First-principles data

1. Σ11 (113)[1-10] symmetric tilt grain boundary in L1₂ Al₃Sc with Ru at the Sc site, 0.9 at/nm² of solute: RPBE (remark: not checked against measurements) E_seg (best site, relative to the matching site in bulk Al₃Sc, negative if bound) -1.00 eV